When W on Hf's site in HfZrO4 (space group Pc) (polar orthorhombic phase, Hf and Zr in alternate (001) planes, charge -2, spin 1, about C1 symmetry, nucleus: Hf with 7 O at 2.06 to 2.24 Å, 3.29 Å from the atom with the most spin) is calculated with DD-PBE0 on HSE06 geometries (remark: hardly checked against measurements for such a metal; this charge is never the stable one; the isotropic part lacks core polarization), the ¹⁷⁷Hf isotropic hyperfine parameter a_iso is 3.17 MHz and the dipolar ¹⁷⁷Hf hyperfine coupling constant T (A∥ = a_iso + 2T) is 0.36 MHz.
We ran DD-PBE0 on HSE06 geometries on the Ba_Hf–S_O complex in monoclinic HfO2 (space group P2_1/c) (charge -1, spin 1/2, on the O site with 3 Hf at a mean 2.08 Å, about C1 symmetry, nucleus: Hf with 7 O at 2.05 to 2.29 Å, 3.39 Å from the atom with the most spin) (remark: this charge is never the stable one; the isotropic part lacks core polarization) and found that its ¹⁷⁷Hf isotropic hyperfine parameter a_iso is -9.05 MHz and its dipolar ¹⁷⁷Hf hyperfine coupling constant T (A∥ = a_iso + 2T) is -0.33 MHz.
When the Hf_Si–Na_i complex in α-quartz SiO2 (space group P3_221) (charge 0, spin 1/2, about C1 symmetry, nucleus: Hf with 4 O at 1.95 to 2.03 Å, part of the defect and with the most spin) is calculated with HSE06 (remark: hardly checked against measurements for such a metal; this charge is never the stable one; the orbital term is left out, and may be large; the isotropic part lacks core polarization), the ¹⁷⁷Hf isotropic hyperfine parameter a_iso is 654 MHz and the dipolar ¹⁷⁷Hf hyperfine coupling constant T (A∥ = a_iso + 2T) is 4.38 MHz.
When the B_Si–B_Si complex in hafnon (HfSiO4) (charge -1, spin 1/2, about C1 symmetry, nucleus: Hf with 8 O at 2.08 to 2.37 Å, 2.32 Å from the atom with the most spin) is calculated with PBEsol on HSE06 geometries (remark: this charge is never the stable one; the isotropic part lacks core polarization), the ¹⁷⁷Hf isotropic hyperfine parameter a_iso is -10.2 MHz and the dipolar ¹⁷⁷Hf hyperfine coupling constant T (A∥ = a_iso + 2T) is -0.37 MHz.